First-principles data

r2SCAN meta-GGA run on Hf4Zn4Cd2Ba7O21 [#119] finished: calculated smallest direct gap = 3.22 eV
HSE06 hybrid DFT run on CsSbTe4 [#2] finished: calculated smallest direct gap = 1.00 eV, calculated fundamental gap including spin–orbit effects = 0.91 eV
HSE06 hybrid DFT run on SnGaInBeAs4 [#82] finished: calculated smallest direct gap = 1.20 eV
HSE06 hybrid DFT run on MnSnN2 [Pna21] finished: calculated smallest direct gap = 1.43 eV, mass density = 5.93 g/cc, decomposition energy (negative if stable) = 64 meV/atom
HSE06 hybrid DFT run on Cs2Cr2Te3 [P-1] finished: calculated smallest direct gap = 1.55 eV
HSE06 hybrid DFT run on Sr-Sn-Bi compound Sr4SnBi4 [#218] finished: calculated smallest direct gap = 0.52 eV
HSE06 hybrid DFT run on WSiP3 [#194] finished: calculated smallest direct gap = 0.89 eV
r2SCAN meta-GGA run on Rb3Ca2VW2O12 [C2/c] finished: calculated smallest direct gap = 4.35 eV